| compound | space group | case | functional | result |
|---|---|---|---|---|
| TlC4N3 | P-1 | - | HSE06 | computed E<sub>g</sub> 3.82 eV |
| trigonal Li<sub>2</sub>SiF<sub>6</sub> | #162 | no spin | r²SCAN | B<sub>0</sub> 72 GPa |
| orthorhombic SrMgAl<sub>2</sub> | #63 | - | r²SCAN | computed E<sub>g</sub> 0.00 eV |
| rhombohedral B<sub>2</sub>S<sub>3</sub> | #167 | - | r²SCAN | computed Kane energy at the minimum direct band gap 0.64 eV |